Simulation summary

HSE run on orthorhombic RuCrP (Pnma, no. 62), at 2.5 GPa finished: calculated energy gap = 0.36 eV
GGA-PBEsol run on orthorhombic GaSnF5 (Immm, no. 71) finished: electron effective mass m* = 0.57 m_0
HSE run on hexagonal AlPd2Y (P6_3/mmc, no. 194), -1% biaxial strain parallel to (0001) finished: density of states within about 0.2 eV of the Fermi energy = 0.444 states/eV per atom, strain energy = 2.110 meV atom⁻¹, half-trace of the in-plane stress tensor (compression negative) = -1.898 GPa
HISS run on trigonal Nb3ScC2P2 (P3m1, no. 156), -0.5% uniaxial strain parallel to [1-100] finished: density of states within about 0.2 eV of the Fermi energy = 0.179 states/eV per atom, strain energy = 0.298 meV atom⁻¹, axial stress under uniaxial loading (tensile positive) = -1.456 GPa